Q: What does ωB97M-V//r2SCAN+rVV10 give for Pt(MeCp)Me3 adsorbed on bare Si(100), with buckled dimers (p(2×2)) (coverage 0.85 per nm², reacted: split into PtC8H13 (on Si) and CH3 (on Si), 4 Pt-C bonds opened) (remark: the same calculation in r2SCAN+rVV10 missed its lab check; other products may be lower)?
A: The reactive adsorption energy relative to the gas-phase molecule (negative = exothermic) is -4.41 eV.

Q: What does ωB97M-V//r2SCAN+rVV10 give for the reaction OH* + AcOH → OAc* + H2O (AcOH = acetic acid) on a-SiO2 slab with 4.1 surface OH per nm² (A = 1.45 nm² per cell) (remark: r2SCAN+rVV10 missed its lab check on barriers; one patch of a glass that a learned potential made; the slab has a lower form)?
A: The energy barrier with respect to the adsorbed state is 1.15 eV and the TS energy relative to separated reactants is 0.09 eV.

Task: estimate the r2SCAN-D4//ωB97X-D3(BJ) result for the gas-phase electron-impact dissociative ionization RuO2H2 + e⁻ → Ru(O)H2⁺ (rearranged) + O + 2e⁻ (remark: not checked against measurements).
Answer: thermochemical threshold at 0 K 13.92 eV

Q: What does r2SCAN-D4//ωB97X-D3(BJ) give for the gas-phase dissociative electron attachment e⁻ + TiCl2(OMe)2 → TiCl(OMe)2⁻ + Cl (remark: not checked against measurements; a ground state's spin is unsure)?
A: The thermochemical threshold at 0 K is 3.98 eV.

Q: What does transition-state theory on rev-vdW-DF2//r2SCAN+rVV10 give for the etch step (*Ge)(*Si)(*SiCl)GeCl + HCl(g) → (*Si)(*SiCl)GeCl2 + *GeH (HCl breaking the Ge-Ge back bond) on Cl-terminated Si0.5Ge0.5(100)-(2×1) with one Cl per dimer atom (at the Ge that starts bonded to Cl at 2.16, Si at 2.40, Si at 2.47 and Ge at 2.44 Å, whose 2.44 Å bond breaks, 1.22 nm² cell) (remark: r2SCAN+rVV10 missed its lab check on barriers; a lower path may exist; one random arrangement of the alloy)?
A: The log10 of the rate of passage through the TS in s⁻¹ per free site from the gas-phase reactant at 1 Torr and 25 °C is -23.0, the log10 of the rate of passage through the TS in s⁻¹ per free site from the gas-phase reactant at 1 Torr and 250 °C is -12.0, the log10 of the rate of passage through the TS in s⁻¹ per free site from the gas-phase reactant at 1 Torr and 600 °C is -6.0 and the common logarithm of the rate coefficient in s⁻¹ for crossing the barrier from the adsorbed state at 25 °C is -16.3.

Q: What does r2SCAN + spin-orbit coupling + a Boltzmann size-effect model give for Li2RhAl (F-43m) (averaged over orientations, single crystal with fully diffuse surfaces) (remark: not checked against measurements; its bulk resistivity comes from a calculation that missed its lab check)?
A: The film resistivity ρ at t = 5 nm, T = 295 K is 16.4 μΩ cm, the film resistivity ρ at t = 10 nm, T = 295 K is 12.1 μΩ cm, the film resistivity ρ at t = 20 nm, T = 295 K is 9.75 μΩ cm and the film resistivity ρ at t = 50 nm, T = 295 K is 8.35 μΩ cm.

Q: What does optB88-vdW//rev-vdW-DF2 give for the elementary step SiIN(CH3)2* + * → SiN(CH3)2* + I* on TaSi2(10-12) with Si termination (remark: the same calculation in rev-vdW-DF2 missed its lab check)?
A: The activation energy from the adsorbed reactant is 0.50 eV.

Task: estimate the optB88-vdW//rev-vdW-DF2 result for dissociation of adsorbed CH2NH2 into CHNH2* and H* on Al-terminated θ-CuAl2(001) (remark: not checked against measurements).
Answer: reaction energy at infinite separation of the adsorbed species -0.11 eV

Q: What does HSE06 give for a Fe_Hf center in baddeleyite-type hafnium oxide (charge +1, spin 5/2, about C1 symmetry, nucleus: O with 1 Fe at 1.80 Å and 2 Hf at 2.15 to 2.19 Å, 1.8 Å from the atom with the most spin)?
A: The principal component of A(¹⁷O) with the smallest absolute value is 1.27 MHz, the ¹⁷O principal hyperfine coupling constant (middle by magnitude) is -6.01 MHz, the principal component of A(¹⁷O) with the largest absolute value is -14.8 MHz and the core-polarization contribution to the ¹⁷O isotropic hyperfine coupling constant is 3.30 MHz.

Q: What does GGA-PBEsol give for layered hexagonal Al0.67Sc0.33N (layers constrained to be planar) co-doped with 4.17% Be on the cation sublattice and 4.17% O on the anion sublattice (no applied stress, one SQS realization with cell contents Al30Sc16Be2N46O2) (remark: not checked against measurements)?
A: The total energy relative to the wurtzite structure is 54.3 meV per formula unit.

Q: What does harmonic transition-state theory on RPBE//rev-vdW-DF2 give for H loss from cyclo[C(CH2CH3)CH2CH2CH2CH2]* to the surface, giving cyclo[C(CH2CH3)CH2CH2CH2CH]* + H*, on Al/Ni-terminated NiAl(110)?
A: The log10(kf/s⁻¹) at 200 °C is 13.0, the log10(kf/s⁻¹) at 300 °C is 13.1, the log10(kf/s⁻¹) at 400 °C is 13.1 and the log10 of the site-normalized backward rate constant in s⁻¹ at unit coverages, 300 °C is 6.8.

Task: estimate the transition-state theory on rev-vdW-DF2//r2SCAN+rVV10 result for the etch step *Cu + *Br → CuBr(g) (the Cu is an adatom, and takes Br from the terrace) on Cu(111) with 1.1 Br per nm² on its terrace (0.88 nm² cell) (remark: not checked against measurements; the products lie above the transition state).
Answer: log10 of the barrier-crossing rate constant in s⁻¹ at 25 °C 10.7, log10 of the barrier-crossing rate constant in s⁻¹ at 250 °C 11.4 and log10 of the barrier-crossing rate constant in s⁻¹ at 600 °C 11.8

Task: estimate the r2SCAN+rVV10 result for the removal of one surface atom as Ru(g) on initially clean Ru(0001) after adsorption of 5.3 F atoms per nm² (surface area of 0.76 nm² per cell) (remark: not checked against measurements; an upper bound).
Answer: E_rem, lowest value among the sites found, any ligands sourced from the surface 7.37 eV

Task: estimate the B2GP-PLYP-D3(BJ)//ωB97X-D3(BJ) result for the gas-phase EI fragmentation pathway TaF3(OH) + e⁻ → TaF2(OH) + F⁺ + 2e⁻ (remark: not checked against measurements).
Answer: thermochemical threshold at 0 K 23.08 eV

Q: What does r²SCAN give for a Ga atom (neighbours O at 1.84, 1.85 and 1.95 Å; H at 1.57 Å; nearest metal Ga at 3.10 Å; 1.57 Å from the defect) at an O vacancy holding one H (charge +1; as H on metal; the missing O was bonded to 2 Ga and 1 Zn; nearest metals Ga at 1.9 Å, Zn at 2.7 Å, Ga at 3.1 Å, Zn at 3.2 Å and Ga at 3.3 Å) in underdense amorphous InGaZnO4 of density 5.24 g/cm³ (remark: such values missed their lab check; a learned potential made the glass; the sign means little, as η is near 1)?
A: The ⁷¹Ga quadrupole coupling C_Q (eQV_zz/h) is 19.6 MHz and the quadrupole asymmetry parameter η is 1.

Task: estimate the r2SCAN + Boltzmann transport with a constant mean free path result for Hf2CuGe4 (No. 63) (after r2SCAN structural relaxation, unit cell with c < a < b) (remark: this method missed its lab check; a component's sign depends on the scattering that is assumed; so anisotropic that a polycrystal's value can lie far from the mean).
Answer: ordinary RH at 295 K (H ∥ a, low-field limit, negative if electron-like) 12.4 ×10⁻¹⁰ m³/C, low-field ordinary Hall constant at 295 K for a field applied along the b direction (positive if hole-like) 2.34 ×10⁻¹⁰ m³/C, initial slope dρ_H/dB of the ordinary Hall resistivity at 295 K for B ∥ c (negative if electron-like) 11.3 ×10⁻¹⁰ m³/C and direction-averaged initial slope dρ_H/dB of the ordinary Hall resistivity at 295 K (negative if electron-like) 8.70 ×10⁻¹⁰ m³/C

Task: estimate the PBEsol on r2SCAN+rVV10 geometries result for a 180° domain wall on (100) in tetragonal PbTiO3 containing an O vacancy (a and b fixed to the SrTiO3 lattice, q = +2, defect site (0.5, 0.5, 0) in the paraelectric reference cell, 145 Å² of wall per defect) (remark: not checked against measurements; uncorrected for its images' field, which can attract the wall).
Answer: defect–domain-wall binding energy (positive = attractive) 0.295 eV and defect energy offset between the two domains, magnitude 0.001 eV

Task: estimate the PBE0-D3(BJ)/SMD//B3LYP-D4 result for the aqueous cleavage of the Si-O bond of Si(OH)2F-OSiH3 (a cluster model of SiO2) by water (helped by NH4⁺) (1 M etchant, 3 more waters treated explicitly, associative channel) (remark: this method missed its lab check; the change with temperature is unreliable).
Answer: log10 of the per-bond transition state theory rate in s⁻¹ at 80 °C in 1 M etchant 2.3

Q: What does r²SCAN give for cobalt disilicide (CoSi2) (No. 225) (CaF2-type, tensile loading along [100] at a fixed hydrostatic tensile stress of 2 GPa, remaining stresses relaxed, σ and ε referenced to the hydrostatic state) (remark: run without spin, though a magnetic state lies lower at the highest stress; past the first instability in r2SCAN)?
A: The σ_true (tension, ε = 30%) is 29.4 GPa, the σ_true (tension, ε = 32.5%) is 31.6 GPa, the σ_true (tension, ε = 35%) is 33.5 GPa, the σ_true (tension, ε = 37.5%) is 35.1 GPa, the σ_true (tension, ε = 40%) is 36.6 GPa and the σ_true (tension, ε = 42.5%) is 37.7 GPa.

Q: What does LAK on r2SCAN geometries give for a Ga atom (bonded to 4 O; 3.54 Å from the defect) at an O vacancy (charge 0; the missing O was bonded to 2 In and 1 Ga; nearest metals In at 1.8 Å, In at 2.3 Å, Ga at 3.0 Å, Ga at 3.1 Å and Ga at 3.3 Å) in a-InGaO (In:Ga = 1:1) (remark: such values missed their lab check; a learned potential made the glass)?
A: The ⁷¹Ga quadrupole coupling C_Q (eQV_zz/h) is -17.7 MHz.

Task: estimate the CCSD(T)//ωB97X-D3(BJ) result for the gas-phase dissociative ionization e⁻ + GaMeBr2 → GaMeBr + Br⁺ + 2 e⁻ (remark: not checked against measurements).
Answer: thermochemical threshold at 0 K 15.47 eV

Q: What does r2SCAN+rVV10//rev-vdW-DF2 give for solid C2H8ClNOSi (SMILES C[N+]1(C)O[SiH2-]1Cl) (molecular crystal, SG P-1, 2 f.u./primitive cell) (remark: the same calculation in rev-vdW-DF2 missed its lab check on differences between like compounds; the molecule's bonding changes as it leaves the crystal)?
A: The static sublimation energy without vibrational contributions is 70.5 kJ/mol and the enthalpy change on sublimation at 298 K is 64.9 kJ/mol.

Task: estimate the HISS result for an As_N center in beta-silicon nitride (N site with Si coordination number 3 and average bond distance 1.73 Å, supercell moment 0 μB for charge +2, 1 μB for charge +1) (remark: one charge is never the lowest (negative U); such values missed their lab check).
Answer: E(q = +2, Req of q = +1) − E(q = +2, Req of q = +2) 1.41 eV, dimensionless Huang–Rhys coupling constant S for the defect relaxing in charge state +2 from its charge +1 geometry 31, ħΩ (charge +2, +2/+1 configuration coordinate) 41 meV, E(q = +1, Req of q = +2) − E(q = +1, Req of q = +1) 2.05 eV, dimensionless Huang–Rhys coupling constant S for the defect relaxing in charge state +1 from its charge +2 geometry 77 and ħΩ (charge +1, +2/+1 configuration coordinate) 24 meV

Q: What does harmonic transition-state theory on r2SCAN+rVV10//rev-vdW-DF2 give for the reaction Ti(CH3CH(CH3)O)3N* + H* → Ti(CH3CH(CH3)O)2N* + CH3CH(CH3)OH* on N/Ti-terminated TiN(100) (remark: the same calculation in rev-vdW-DF2 missed its lab check on barriers; the saddle is only one stage's, and another may be higher; DFT didn't follow the whole path)?
A: The log10(kf/s⁻¹) at 200 °C, per site at unit coverages is -5.1, the log10(kf/s⁻¹) at 300 °C, per site at unit coverages is -2.0, the log10(kf/s⁻¹) at 400 °C, per site at unit coverages is 0.2 and the log10 of the site-normalized backward rate constant in s⁻¹ at unit coverages, 300 °C is 9.1.

Task: estimate the PBE0-D3(BJ) result for the gas-phase reaction ScCl3(C2H4) → ScCl3 + C2H4 (remark: not checked against measurements).
Answer: BDE at 298 K 78.8 kJ/mol and entropy of reaction, ΔS_rxn (T = 298 K, P = 1 bar) 127 J/(mol K)

Task: estimate the r2SCAN-D4//ωB97X-D3(BJ) result for ion-pair production in the gas phase (e + CaCl2 → CaCl⁺ + Cl⁻ + e) (remark: not checked against measurements).
Answer: thermochemical threshold at 0 K 7.28 eV

Task: estimate the r2SCAN+rVV10 result for antipolar orthorhombic Pbca ZrO2 with a nickel cation fraction of 3.12% and a compensating oxygen-vacancy concentration of 1.56% of O sites (no applied stress, one SQS realization with cell contents Zr31NiO63) (remark: not checked against measurements).
Answer: shortest cell edge in the pseudocubic setting 5.028 Å, pseudocubic lattice parameter bpc, with apc ≤ bpc ≤ cpc 5.095 Å and length of the longest pseudocubic cell edge 5.254 Å

Q: What does PBE0-D3(BJ) give for gaseous PH3?
A: The μ is 0.63 D, the HOMO eigenvalue is -7.89 eV, the calculated ΔE_HOMO-LUMO is 7.65 eV, the vibrational zero-point energy is 62.8 kJ/mol and the S°(298 K) is 210 J/(mol K).

Task: estimate the rev-vdW-DF2 result for the MoO((CH3)3CN) adsorbate on Mo(321).
Answer: shortest bond between an Mo atom of the adsorbate and an Mo atom of the surface 2.41 Å, shortest adsorbate-to-substrate N–Mo bond distance 2.17 Å, shortest adsorbate-to-substrate O–Mo bond distance 2.05 Å, longest carbon-carbon bond length in the adsorbate 1.54 Å, Mo–N bond distance in the adsorbate 2.07 Å and C–N bond distance in the adsorbate 1.51 Å

Task: estimate the scalar-relativistic r2SCAN result for an isolated neutral Xe–Re atom pair (most stable electronic state found within the spin-unrestricted approach).
Answer: net number of unpaired electrons at 0.9 Å 1, net number of unpaired electrons at 1 Å 1, net number of unpaired electrons at 1.1 Å 1, net number of unpaired electrons at 1.2 Å 3, net number of unpaired electrons at 1.3 Å 3 and net number of unpaired electrons at 1.4 Å 3

Q: What does r²SCAN give for interstitial Si in RhSi (Pnma) (remark: not checked against measurements)?
A: The E_f,eff (300 °C, stoichiometric composition) is 2.95 eV.

Task: estimate the GGA-PBEsol result for random vacancies on the Zr sublattice of zirconium disilicide (ZrSi2) (No. 63) (Zr-site fraction 35%, overall site fraction 11.8/100) (remark: many defects may have changed form on relaxing; a cell changed shape, which a film might not allow).
Answer: typical spacing from one zirconium atom to the closest other zirconium atom 3.36 Å, typical nearest-neighbor distance from Zr to Si 2.65 Å and typical spacing from one silicon atom to the closest other silicon atom 2.44 Å